[r2SCAN meta-GGA] ThFeC (P4_2/mmc): compression modulus = 134 GPa
[r2SCAN meta-GGA] gadolinium zirconate (Gd2Zr2O7) (Fd-3m): formation energy = -3.75 eV per atom
[r²SCAN+rVV10] B2O2S (P1): D_calc = 2.09 g cm⁻³, energy relative to competing phases = 34 meV per atom, cohesive energy of the solid = 6.12 eV per atom
[r2SCAN meta-GGA] YInN2 (R3m) (remark: the magnetic order is undecided): net spin moment = 0.01 Bohr magnetons per atom
[r²SCAN+DMFT at 600 K with a fixed double counting, paramagnetic] Mn3FeB2 (Fmm2), double counting: fixed, bands: r2scan, kelvin: 600: band gap of the paramagnetic state from DMFT = 0.0 eV, largest persistent on-site moment along one axis in the paramagnetic DMFT solution = 1.04 μ_B, maximum instantaneous local moment along a single axis (DMFT) = 2.24 μ_B
[r2SCAN meta-GGA] yttrium nickelate (YNiO3) (Pnma): cell volume per atom = 10.5 Å^3/atom
[r²SCAN+U] NiMoO3 (P6322): net spin moment = 0.00 Bohr magnetons per atom
[r2SCAN meta-GGA] Fe3Ni24Si5 (Pm-3m): site magnetic moment (max.) = 3.23 μ_B, Js = 0.64 T, absolute value of the spin polarization at EF = 57 %, lowest energy among non-FM spin configurations, referenced to FM = 173 meV per magnetic atom
[r²SCAN+rVV10] Mg2TeSe (P-4m2): net spin moment = 0.00 Bohr magnetons per atom
[r²SCAN+U] cobalt metastannate (CoSnO3) (R3c): largest altermagnetic band splitting = 0.21 eV, mean altermagnetic spin-splitting energy ⟨ΔE⟩ = 0.029 eV, stabilization energy of the best altermagnetic state over the best non-altermagnetic state = 5.2 meV per magnetic atom
[GGA-PBEsol] Nb5Co3 (Im-3m): formation energy = -0.01 eV per atom
[r2SCAN meta-GGA] RuTcO4 (P2_1): site magnetic moment (max.) = 0.89 μ_B, Js = 0.00 T, lowest energy among non-FM spin configurations, referenced to FM = -24 meV per magnetic atom